Q: What does DFT-PBEsol give for ZrTi2CrC4 [C2/m] (+0.5% biaxial strain in the (001) plane)?
A: The net magnetization is 0.15 μ_B/atom.

Q: What does DFT-PBE give for NiRhRuCu [F-43m, cubic] (at the lattice parameters of CuRuCoNi)?
A: The net magnetization is 0.00 μ_B/atom.

Q: What does DFT-PBE give for Pd6PtCo7 [P4/mmm, tetragonal] (P = 16 GPa)?
A: The net magnetization is 1.07 μ_B/atom.

Q: What does DFT-r2SCAN give for tolbachite (CuCl2)?
A: The net magnetization is 0.00 μ_B/atom.

Q: What does DFT-PBEsol give for L12 PtFe3 (-2.4% biaxial strain parallel to (001))?
A: The net magnetization is 2.04 μ_B/atom.
As measured, unstrained PtFe3 (Cu3Au (L1_2) type, ordered, Pm-3m) has a saturation moment per atom of 2.2 μB (extrapolated to 0 K, magnetization).

Q: What does DFT-r2SCAN give for cubic RuSrO3?
A: The net magnetization is 0.43 μ_B/atom.
Experimentally, RuSrO3 (orthorhombic) has a saturation moment per atom of 0.28 μB (low temperature).

Q: What does rev-vdW-DF2 give for VWSe2Te2 [P-6m2, hexagonal] (at the lattice parameters of WMoSe2Te2)?
A: The net magnetization is 0.15 μ_B/atom.

Task: estimate the DFT-PBE result for Ga3PtRh2V3 [P-62m, hexagonal].
Answer: net magnetization 0.00 μ_B/atom

Q: What does DFT-PBE give for Sr2ZrFeO6 [Fm-3m] (+1.6% uniaxial strain along [110])?
A: The net magnetization is 0.20 μ_B/atom.

Task: estimate the DFT (LDA) result for HgMn2S3 [Imm2, orthorhombic] (magnetic ordering: ferromagnetic).
Answer: net magnetization 1.66 μ_B/atom

Task: estimate the HSE03 result for CdCl2-type MnCl2 (remark: not the ground state).
Answer: net magnetization 1.67 μ_B/atom

Task: estimate the DFT-r2SCAN result for Ni3Li2O3F2 [I4/mmm, tetragonal].
Answer: net magnetization 0.00 μ_B/atom